First-principles data

Within r2SCAN+rVV10, a single Al adatom on Rh(111) under 1.5% of biaxial tension (remark: not checked against measurements; the slab's magnetism may be an artefact) is found to have a minimum activation energy for surface diffusion by hopping of 0.231 eV.